compound & case & functional & result \\
\hline
gaseous MoCl5(NH2) & - & PBE0-D3(BJ) & dipole moment 3.44 D; HOMO energy -8.43 eV; computed HOMO-LUMO gap 3.16 eV; zero-point energy 87.9 kJ/mol; standard entropy at 298 K 435 J/(mol K); harmonic wavenumber of the strongest infrared band 391 cm-1 \\
He–Ta pair (neutral atoms, isolated) & sign convention: + for a positive Ta end, state: lowest found & scalar-relativistic r2SCAN & dipole moment (0.1 Å apart) 0.35 D; dipole moment (0.125 Å apart) 0.36 D; dipole moment (0.15 Å apart) 0.31 D; dipole moment (0.2 Å apart) 0.25 D; dipole moment (0.25 Å apart) 0.27 D; dipole moment (0.3 Å apart) 0.30 D \\